First-principles data

| compound | symmetry | system | expt. | method | remark | calculated bandgap energy [eV] |
|---|---|---|---|---|---|---|
| GeWS3Se | No. 156 | at 3 GPa | - | DFT (PBE) | - | 0.00 |
| ScPb2TaO6 | Pmm2 | +1% uniaxial strain along [001] | - | HSEsol | - | 3.63 |
| zinc-blende TiC | - | - | - | SCAN | - | 0.69 |
| ordered LiTa0.5Nb0.5O3 | No. 146 | -0.8% biaxial strain in the (0001) plane | - | PBEsol0 | - | 5.75 |
| cubic CsPbF3 | - | +1.5% biaxial strain in the (001) plane | - | DFT (PBE) | - | 2.99 |
| Ni3Ag3Sn2 | No. 99 | at 10 GPa | - | DFT (PBE) | - | 0.00 |
| rock-salt CaSe | - | - | band gap = 3.85 eV (NaCl type, single crystal, 2 K, indirect, X conduction band to Gamma valence band) | hybrid DFT (HSE06) | - | 3.11 |
| YLuCl6 | - | ultrathin sheet | - | HSE06@PBE | - | 6.83 |
| ZrTi2N3 | C2/m | C2/m order | - | DFT (r2SCAN) | - | 0.00 |
| Ga3As2Sb | No. 119 | - | - | B3LYP | - | 1.04 |
| Be | No. 194 | +1.6% biaxial strain in the (0001) plane, other dimensions held | unstrained Be (P63/mmc): band gap = 0 eV (a metal, no gap) | DFT (PBE) | - | 0.00 |
| MgMnSe2 | P-4m2 | - | - | DFT (LDA) | - | 1.96 |
| BeCd2ZnSe4 | No. 25 | - | - | HSE06@PBE | - | 2.09 |
| GeSi3O8 | Pmmm | - | - | hybrid DFT (HSE06) | - | 6.01 |
| IrRuCl6 | - | sheet, +1% uniaxial strain along a shortest lattice vector | - | DFT (PBE) | - | 0.00 |
| Ag3Cu2NiSn2 | No. 25 | -2.25% biaxial strain in the (001) plane | - | DFT (r2SCAN) | - | 0.00 |
| V5B2Si | No. 140 | +1% biaxial strain in the (001) plane | - | DFT (PBEsol) | - | 0.00 |
| In2Cu3Sn2 | No. 12 | - | - | AM05 | doubtful | 0.00 |
| YInAl2N4 | No. 160 | - | - | DFT (PBE) | - | 1.24 |
| WMoSe4 | - | sheet, +4.5% biaxial strain in its plane | - | HSE06@PBE | - | 1.62 |
| AlB2As3 | No. 156 | -0.8% biaxial strain in the (0001) plane | - | rVV10 | - | 0.00 |
| Sn6C5Ge | P3m1 | at 2 GPa | - | DFT (PBEsol) | - | 0.00 |
| ordered Ge0.5Si0.5O2 | No. 113 | +1.5% uniaxial strain along [001] | - | DFT (LDA) | - | 2.77 |
| WMo3S3Te5 | Pm | at 4 GPa | - | PBE0@PBE | - | 1.52 |